transition-state theory on r2SCAN+rVV10 gives the reaction O-Zr(C5H5)(NMe2)2* + NH3 → O-Zr(C5H5)(NH2)(NMe2)* + HNMe2 (co-reactant's ligand exchange; following O-H* + ZrCp(NMe2)3 → O-Zr(C5H5)(NMe2)2* + HNMe2; the grafted Zr is bonded to one O of the surface) on α-cristobalite SiO₂(101) with single silanols (one OH per surface Si) at 4.9 per nm² (in-plane supercell area 1.63 nm²) (remark: this method missed its lab check on barriers; a barrierless path may exist; a higher saddle may lie on the way; a lower path may exist; other bonds change too; the products lie above the transition state) a lg(r/s⁻¹) per free surface site, gas → TS, 1 Torr, 100 °C of 2.5, a lg(r/s⁻¹) per free surface site, gas → TS, 1 Torr, 200 °C of 2.2, a lg(r/s⁻¹) per free surface site, gas → TS, 1 Torr, 300 °C of 2.0 and a lg(r/s⁻¹) per free surface site, gas → TS, 1 Torr, 400 °C of 1.8.

transition-state theory on HSE06-D3(BJ)//r2SCAN+rVV10 with a ωB97M-V cluster correction gives the etch step (*Si)2(*SiF)SiF + HF(g) → (*Si)2SiF2 + *SiHF (HF breaking the Si-Si dimer bond; biaxially strained by +2%) on fluorine-passivated Si(100)-2×1 surface with one fluorine atom on each dimer atom (A_cell = 1.23 nm²) (remark: r2SCAN+rVV10 missed its lab check on barriers) a common logarithm of the rate in s⁻¹ per empty site for crossing the barrier from the gas at 1 Torr and 25 °C of -17.6, a common logarithm of the rate in s⁻¹ per empty site for crossing the barrier from the gas at 1 Torr and 250 °C of -8.7, a common logarithm of the rate in s⁻¹ per empty site for crossing the barrier from the gas at 1 Torr and 600 °C of -3.8, a log₁₀ of the surface reaction rate constant k (s⁻¹) from the adsorbed state at 25 °C of -12.0 and a log₁₀ of the surface reaction rate constant k (s⁻¹) from the adsorbed state at 250 °C of -1.5.

transition-state theory on RPBE//r2SCAN+rVV10 gives the reaction Si-H* + HfCl4 → Si-HfCl3* + HCl (ligand exchange on a hydrogen-ended surface) on Si₀.₅Ge₀.₅(100)(2×1)-H with all dimer atoms singly H-terminated (in-plane supercell area 1.22 nm²) (remark: not checked against measurements; one random arrangement of the alloy; the products lie above the transition state) a lg(r/s⁻¹) per free surface site, gas → TS, 1 Torr, 100 °C of -28.1, a lg(r/s⁻¹) per free surface site, gas → TS, 1 Torr, 200 °C of -21.7, a lg(r/s⁻¹) per free surface site, gas → TS, 1 Torr, 300 °C of -17.6 and a lg(r/s⁻¹) per free surface site, gas → TS, 1 Torr, 400 °C of -14.6.

transition-state theory on RPBE//r2SCAN+rVV10 gives the etch step CH2F2(g) → CH2F (on 1 Hf and 1 O) + F (on 1 Hf) (CH2F2 breaking its C-F bond) on clean a-HfO₂ (1.19 nm² slab cell) (remark: not checked against measurements; one patch of a glass that a learned potential made) a log10 of the pseudo-first-order rate constant in s⁻¹ per free site, from the gas at 1 Torr and 250 °C of -5.3, a log10 of the pseudo-first-order rate constant in s⁻¹ per free site, from the gas at 1 Torr and 600 °C of -2.4, a log10 k (k in s⁻¹) at 25 °C, starting from the adsorbed state of -2.4 and a log10 k (k in s⁻¹) at 250 °C, starting from the adsorbed state of 3.8.

transition-state theory on rev-vdW-DF2//r2SCAN+rVV10 gives the reaction H2(g) + C2H5* → H* + C2H6(g) (exchange with a surface group; the molecule's H atom bonds to the surface group's C atom, and the rest of the molecule stays on the surface) at a surface Ga atom on otherwise H-covered GaN(0001) (H on three top atoms in four, a neighbouring Ga bears H, 1.05 nm² cell) (remark: not checked against measurements) a lg(r/s⁻¹) per free surface site, gas → TS, 1 Torr, 700 °C of -0.9, a lg(r/s⁻¹) per free surface site, gas → TS, 1 Torr, 900 °C of -0.1 and a lg(r/s⁻¹) per free surface site, gas → TS, 1 Torr, 1100 °C of 0.5.

transition-state theory on RPBE//r2SCAN+rVV10 gives the reaction SiH2Cl2(g) + H* → SiH2Cl* + HCl(g) (exchange with a surface group; the two bonds swap partners) at a surface Si atom at a step's edge on hydrogen-covered (0001̄) face of 4H-SiC with bilayer-high surface steps (in-plane supercell area 2.62 nm²) (remark: not checked against measurements; a higher saddle may lie on the way) a lg(r/s⁻¹) per free surface site, gas → TS, 1 Torr, 1100 °C of -7.7, a lg(r/s⁻¹) per free surface site, gas → TS, 1 Torr, 1350 °C of -6.0 and a lg(r/s⁻¹) per free surface site, gas → TS, 1 Torr, 1600 °C of -4.8.

transition-state theory on r2SCAN+rVV10 predicts that the reaction N-Hf(NH2)2(NEtMe)* + NH3 → N-Hf(NH2)3* + HNEtMe (co-reactant's ligand exchange; following N-H* + Hf(NEtMe)4 → N-Hf(NEtMe)3* + HNEtMe and then N-Hf(NEtMe)3* + NH3 → N-Hf(NH2)(NEtMe)2* + HNEtMe and then N-Hf(NH2)(NEtMe)2* + NH3 → N-Hf(NH2)2(NEtMe)* + HNEtMe; the grafted Hf is bonded to one NH and one NH2 of the surface) on β-Si₃N₄(0001) with mixed NH₂ (6.0 per nm²) and NH (6.0 per nm²) termination (in-plane supercell area 1.50 nm²) (remark: this method missed its lab check on barriers) has a lg(r/s⁻¹) per free surface site, gas → TS, 1 Torr, 100 °C of -0.1, a lg(r/s⁻¹) per free surface site, gas → TS, 1 Torr, 200 °C of 0.4, a lg(r/s⁻¹) per free surface site, gas → TS, 1 Torr, 300 °C of 0.7, a lg(r/s⁻¹) per free surface site, gas → TS, 1 Torr, 400 °C of 1.0, a log10 k (s⁻¹) for barrier crossing from the adsorbed state, 100 °C of 3.3 and a log10 k (s⁻¹) for barrier crossing from the adsorbed state, 200 °C of 5.3.